Computed values

Task: estimate the r²SCAN+rVV10//rev-vdW-DF2 result for SiH₂I₂* → SiHI₂* + H* on a CoSi(100) slab (Co/Si-terminated) with a preadsorbed Cp coverage of 1.9 nm⁻² (1.56 nm² cell) (remark: the same calculation in rev-vdW-DF2 missed its lab check on clean surfaces' barriers; the slab's lower magnetic state isn't used).
Answer: reverse E_a relative to isolated adsorbed products 0.57 eV and TS energy vs. gas-phase reactant -2.28 eV

Q: What does CCSD(T)//ωB97X-D3(BJ) give for the gas-phase oxidative addition Ir(CH2CHCH2)(CO)2 + HI → IrH(CH2CHCH2)I(CO)2 (remark: the same calculation in ωB97M-V missed its lab check on activation energies; its basis overbinds saddles with such heavy atoms, so the barrier is probably too low)?
A: The enthalpic barrier at 298 K from infinitely separated reactants along the singlet reaction path is -25.4 kJ/mol.

Q: What does HSE06 on r²SCAN geometries give for tellurium-doped P6₃mc InN with 2.78% substitution on the nitrogen sublattice (8.9×10²⁰ dopant atoms/cm³) (periodic array of neutral dopants, at the undoped r2SCAN lattice, no spin-orbit coupling) (remark: not checked against measurements)?
A: The E_F − E_C is 1.573 eV.

Q: What does HSE give for the N_B defect in cubic BN (charge +1, spin 1/2, about C3v symmetry, nucleus: B with 4 N at 1.51 to 1.57 Å, 1.51 Å from the atom with the most spin, mean of 3 alike)?
A: The spin density integrated over the atom's Voronoi cell is -0.003 electrons, the integrated s spin density inside the atomic PAW sphere is -0.004 electrons and the atomic p spin population ρ_p (PAW sphere) is -0.010 electrons.

Task: estimate the GGA-PBEsol result for a Ti vacancy in a stack of amorphous HfO2 between TiN(001) electrodes (4.2 Å inside the electrode from interface 1, at a site bonded to 6 N, 8.6×10¹³ per cm²) (remark: one site in one model; only its sign was checked against measurements).
Answer: ΔSBH for electrons (positive = increase in effective work function) -0.01 eV

Q: What does one-shot HSE06 on r²SCAN+rVV10 orbitals and geometries give for an unsupported 6-cation-layer ZrO₂ (101) slab cleaved from the tetragonal P42/nmc phase (indexed on a 3.6 × 3.6 × 5.2 Å cell, with 2 H2O taken up on each face, doped with 2 Y for Zr and 1 O vacancy per 45 Å² cell, dopants in the second cation layer) (remark: not checked against measurements; includes a lasting rearrangement of the host)?
A: The solution energy E_sol with respect to C-type Y₂O₃ and monoclinic ZrO₂ is -0.319 eV per Y.

Task: estimate the RPBE//r²SCAN+rVV10 result for α-quartz SiO2(10-10) with 7.6 vicinal silanols per nm², after replacing 2.3 OH per nm² by F (1.31 nm² cell).
Answer: shift of the vacuum level from the unmodified surface, relative to the potential deep in the slab -0.05 eV

Task: estimate the DFT-LDA result for ZB AlN containing 8.33% boron and 8.33% lanthanum (cation basis) (stress-free, one quasi-random Al40B4La4N48 cell) (remark: not checked against measurements).
Answer: cell length a 4.387 angstrom

Task: estimate the r²SCAN ΔSCF on HSE06 geometries result for an O atom (bonded to 4 Hf at 2.11 to 2.36 Å; 2.7 Å from the defect's centre; 3.4 Å into the amorphous HfO2 from the interface) at an O vacancy (charge +2; 1.9 Å into the amorphous HfO2 from the interface) in a stack of a-HfO₂/a-InGaZnO₄ stack (remark: atoms' shifts narrowly missed their lab check; one small model of the interface; includes a wider rearrangement of the stack; atoms move off their sites; the defect has rebonded away from its first site).
Answer: O 1s chemical shift relative to the same atom in the absence of the defect 0.50 eV

Q: What does RPBE//rev-vdW-DF2 give for the reaction SiHCl₃* → SiHCl₂* + Cl* on Ni-terminated δ-Ni₂Si(100) (axes b < a < c) precovered with 13.4 Si per nm² (1.05 nm² cell)?
A: The TS energy vs. gas-phase reactant is 0.94 eV.

Task: estimate the ωB97X-D3(BJ) result for the gas-phase abstraction Mo((CH3)3CN)2(N(CH3)2)2 + H → Mo((CH3)3CN)2(CH3NCH2)(N(CH3)2) + H2.
Answer: reaction entropy ΔS_r (298 K, 1 bar) 25.5 J/(mol K) and ΔZPE_rxn -10.7 kJ/mol

Q: What does TASK give for C_Si near the interface of SiO₂ with the polar (0001) and (000-1) faces of 4H-SiC (2.3 Å into the amorphous SiO2 from interface 2, the C face, (000-1), of 4H-SiC against SiO2, at a site bonded to 4 O) (remark: one site in one model; includes a wider rearrangement of the stack; the same calculation in HSE06 missed its lab check)?
A: The +1/0 trap level above the valence band edge of 4H-SiC is 0.17 eV.

Q: What does LAK on r²SCAN geometries give for a Ga atom (bonded to 4 O; 3.51 Å from the defect) at an O vacancy holding one H (charge -1; as H on metal; the missing O was bonded to 3 Ga; nearest metals Ga at 1.5 Å, Ga at 2.0 Å, Zn at 2.7 Å, Ga at 2.8 Å and Zn at 3.4 Å) in amorphous GaZnO_x (Ga/Zn = 2/1) (remark: such values missed their lab check; a learned potential made the glass; metals trap two of the electrons)?
A: The ⁷¹Ga quadrupolar coupling constant C_Q is 20.4 MHz.

Q: What does r²SCAN+rVV10 give for an MFM capacitor at 0 V (ferroelectric: Pca21 Hf₀.₅Zr₀.₅O₂ (111), both electrodes: Pt (111)) (6 cation planes thick, ordered alloy, fcc Pt strained to fit the film, abrupt single-domain model, polarization counted from cubic fluorite, with W in place of all the outermost cations and 1 O added for each outermost cation at its top interface, polarized away from the top interface) (remark: not checked against measurements; an electrode reconstructed; the film became distorted at an interface)?
A: The out-of-plane polarisation at the film centre normalised to the bulk value is 101 %.

Q: What does r²SCAN-D4//ωB97X-D3(BJ) give for an intermediate formed when HfI₄ undergoes gas-phase ligand exchange with Ga(CH₃)₃ to yield Hf(CH₃)I₃ and Ga(CH₃)₂I (singlet, with both the old and the new bonds, off the path) (remark: not checked against measurements)?
A: The H_rel (298 K, separated reactants as zero) is -30.6 kJ/mol.

Task: estimate the r²SCAN result for the Sr_Hf-W_Hf associate in ordered Hf₀.₅Zr₀.₅O₂ [Pc] (an ordered alloy, in its lowest form at each charge) (remark: the supercell may bias an open shell's anisotropy; not checked against measurements).
Answer: biaxial strain coefficient of the formation energy ((001) plane, tensile strain positive) in charge state -2, Fermi energy at the valence-band maximum -204 meV/% and strain derivative of the defect formation energy under uniaxial tension along [100], charge state -2, Fermi level at the VBM -17 meV/%